PBEsol ΔSCF on r2SCAN geometries run on ordered Hf0.5Zr0.5O2 [Pc, #7], Al replacing Zr complexed with Ta replacing Hf, polar orthorhombic phase, Hf and Zr in alternate (001) planes, charge -2, atom: Al with 6 O at 1.90 to 2.03 Å, part of the defect (remark: such values missed their lab check, which had only other elements) finished: ΔEB(Al 2p) relative to Al_Hf (q = -1) = -0.22 eV
r2SCAN ΔSCF on HSE06 geometries run on amorphous Al2O3 on amorphous InGaZnO4, Al atom (bonded to 4 O at 1.77 to 1.96 Å and 1 F at 1.78 Å; bonded to the added F; 3.3 Å into the amorphous Al2O3 from the other interface) at an O vacancy with added 2 F (charge 0; 5.6 Å into the amorphous Al2O3 from the interface) in a stack (remark: atoms' shifts narrowly missed their lab check; one small model of the interface; the frozen core made Al's shifts 12% off in test molecules) finished: Al 2p core-level shift with respect to the mean binding energy in the interior of a-Al2O3 without the defect = 0.63 eV
PBEsol ΔSCF on HSE06 geometries run on amorphous Al2O3 on amorphous InGa3Zn2O8, Al atom (bonded to 4 O at 1.71 to 1.86 Å; 1.9 Å from the defect's centre; 0.4 Å into the amorphous InGa3Zn2O8 from the interface) at N on O's site with added H (charge +6; 1.6 Å into the amorphous InGa3Zn2O8 from the interface) in a stack (remark: atoms' shifts narrowly missed their lab check; one small model of the interface; includes a wider rearrangement of the stack; an unsure alignment; a final state kept from drawing electrons into an empty level; the frozen core made Al's shifts 12% off in test molecules; includes this model's interface dipole) finished: Al 2p core-level shift with respect to the mean binding energy in the interior of a-Al2O3 without the defect = 1.20 eV, initial-state term of the Al 2p XPS chemical shift, measured from the mean peak position within the amorphous Al2O3 layer of the model without the defect = 1.29 eV, final-state contribution to the Al 2p core-level shift relative to the mean line inside defect-free amorphous Al2O3 = -0.09 eV
PBEsol ΔSCF on r2SCAN geometries run on C-type Y2O3, Al replacing Y complexed with an O vacancy, charge -2, on the Y site with 6 O at 2.25 to 2.33 Å, atom: Al with 2 O at 1.83 Å, part of the defect (remark: such values missed their lab check, which had only other elements) finished: ΔEB(Al 2p) relative to Al_Y (q = 0) = -2.25 eV
PBEsol ΔSCF on HSE06 geometries run on amorphous InGaZn4O7 with an amorphous Al2O3 overlayer, Al atom (bonded to 4 O at 1.74 to 1.89 Å; 2.6 Å from the defect's centre; 2.2 Å into the amorphous Al2O3 from the interface) at interstitial O (charge 0; 1.4 Å into the amorphous Al2O3 from the interface) in a stack (remark: atoms' shifts narrowly missed their lab check; one small model of the interface; includes a wider rearrangement of the stack; atoms move off their sites; the frozen core made Al's shifts 12% off in test molecules) finished: Al 2p core-level shift with respect to the mean binding energy in the interior of a-Al2O3 without the defect = 0.80 eV, initial-state term of the Al 2p XPS chemical shift, measured from the mean peak position within the amorphous Al2O3 layer of the model without the defect = 0.89 eV, final-state contribution to the Al 2p core-level shift relative to the mean line inside defect-free amorphous Al2O3 = -0.09 eV
PBEsol ΔSCF on HSE06 geometries run on amorphous SiO2 with an amorphous Al2O3 overlayer, Al atom (bonded to 1 H at 1.56 Å and 3 O at 1.72 to 1.83 Å; bonded to the added H; 0.5 Å into the amorphous SiO2 from the interface) at interstitial H (charge -1; 1.4 Å into the amorphous SiO2 from the interface) in a stack (remark: atoms' shifts narrowly missed their lab check; one small model of the interface; the frozen core made Al's shifts 12% off in test molecules; includes this model's interface dipole; not converged with the cell's size) finished: Al 2p core-level shift with respect to the mean binding energy in the interior of a-Al2O3 without the defect = -1.28 eV, initial-state term of the Al 2p XPS chemical shift, measured from the mean peak position within the amorphous Al2O3 layer of the model without the defect = -1.39 eV
HSE06 ΔSCF on r2SCAN geometries run on alpha-Al2O3 [R-3c, #167], Ca replacing Al complexed with an interstitial Cu atom, charge 0, atom: Al with 6 O at 1.80 to 2.14 Å and 1 Cu at 2.17 Å, 2.2 Å from the defect (remark: such values missed their lab check, which had only other elements) finished: change in aluminum 2p binding energy from its perfect-crystal value = -0.14 eV
r2SCAN ΔSCF run on amorphous Al2O3 between TaN(001) electrodes with 4.8 more O per nm², Al atom (bonded to 1 F at 1.71 Å and 3 O at 1.75 to 1.79 Å; bonded to the added F; 3.5 Å into the amorphous Al2O3 from the electrode's outer plane) at interstitial F (2.0 Å into the amorphous Al2O3 from the electrode's outer plane) in a stack (remark: atoms' shifts narrowly missed their lab check; one small model of the interface; the stack has a lower, rebuilt form; the frozen core made Al's shifts 12% off in test molecules) finished: ΔEB(Al 2p) relative to the same atom in the defect-free system = 0.51 eV
HSE06 ΔSCF run on amorphous Al2O3 on amorphous In3GaZn2O8, Al atom (bonded to 4 O at 1.72 to 1.85 Å; 2.2 Å from the defect's centre; 2.2 Å into the amorphous Al2O3 from the interface) at an O vacancy (charge +2; 2.1 Å into the amorphous Al2O3 from the interface) in a stack (remark: atoms' shifts narrowly missed their lab check; one small model of the interface; includes a wider rearrangement of the stack; atoms move off their sites; the frozen core made Al's shifts 12% off in test molecules) finished: Al 2p core-level shift with respect to the mean binding energy in the interior of a-Al2O3 without the defect = 0.83 eV
PBEsol ΔSCF on HSE06 geometries run on Al2O3/In0.5Ga0.5As(110) interface, Al atom (bonded to 1 F at 1.74 Å and 4 O at 1.82 to 1.89 Å; bonded to the added F; 2.4 Å into the amorphous Al2O3 from the interface) at an As dangling bond (backed by two Ga and one In) with added F (charge 0; 0.3 Å into the amorphous Al2O3 from the interface) in a stack (remark: atoms' shifts narrowly missed their lab check; one small model of the interface; the alloy is an ordered stand-in; the passivant doesn't stay bonded at the defect; the defect has rebonded away from its first site; the frozen core made Al's shifts 12% off in test molecules) finished: Al 2p core-level shift with respect to the mean binding energy in the interior of a-Al2O3 without the defect = -0.61 eV, initial-state term of the Al 2p XPS chemical shift, measured from the mean peak position within the amorphous Al2O3 layer of the model without the defect = -0.64 eV, final-state contribution to the Al 2p core-level shift relative to the mean line inside defect-free amorphous Al2O3 = 0.03 eV
r2SCAN ΔSCF run on AlN, Ge replacing Al complexed with O replacing N, charge -2, atom: Al with 1 O at 1.78 Å and 3 N at 1.88 Å, 1.8 Å from the defect (remark: such values missed their lab check, which had only other elements) finished: change in aluminum 2p binding energy from its perfect-crystal value = -0.41 eV, initial-state Al 2p binding-energy shift with respect to the pristine crystal = -0.48 eV, screening contribution to the Al 2p binding-energy shift with respect to the pristine crystal = 0.07 eV
r2SCAN ΔSCF on HSE06 geometries run on Al2O3/GaN(0001) interface, Al atom (bonded to 1 H at 1.62 Å and 4 O at 1.86 to 1.91 Å; bonded to the added H; 4.3 Å into the amorphous Al2O3 from the interface at the Ga face (0001) of GaN) at interstitial H (charge -1; 5.2 Å into the amorphous Al2O3 from the interface at the Ga face (0001) of GaN) in a stack (remark: atoms' shifts narrowly missed their lab check; one small model of the interface; the glass has partly ordered; atoms move off their sites; the frozen core made Al's shifts 12% off in test molecules) finished: Al 2p core-level shift with respect to the mean binding energy in the interior of a-Al2O3 without the defect = -1.24 eV
HSE06 ΔSCF run on amorphous Al2O3 with an amorphous HfO2 overlayer, Al atom (bonded to 1 H at 1.64 Å and 3 O at 1.74 to 1.78 Å; bonded to the added H; 0.2 Å into the amorphous Al2O3 from the interface) at an O vacancy with added H (charge -1; 0.3 Å into the amorphous HfO2 from the interface) in a stack (remark: atoms' shifts narrowly missed their lab check; one small model of the interface; includes a wider rearrangement of the stack; the frozen core made Al's shifts 12% off in test molecules) finished: ΔEB(Al 2p) relative to the same atom in the defect-free system = 0.06 eV
r2SCAN ΔSCF run on cubic Sc2O3 [Ia-3, #206], Al replacing Sc complexed with F replacing O, charge -1, on the Sc site with 6 O at 2.12 Å, atom: Al with 5 O at 1.87 to 1.97 Å and 1 F at 1.94 Å, part of the defect (remark: such values missed their lab check, which had only other elements) finished: ΔEB(Al 2p) relative to Al_Sc (q = 0) = -0.08 eV, initial-state contribution to the Al 2p core-level shift relative to substitutional Al on the Sc site in charge state 0 = -0.07 eV, final-state relaxation contribution to the Al 2p BE shift (reference: Al on the Sc sublattice at charge 0) = -0.01 eV
PBEsol ΔSCF on r2SCAN geometries run on zircon-type ZrSiO4, Al replacing Si complexed with an O vacancy, charge +1, atom: Al with 4 O at 1.71 to 1.97 Å, part of the defect (remark: such values missed their lab check, which had only other elements) finished: ΔEB(Al 2p) relative to Al_Si (q = -1) = 1.27 eV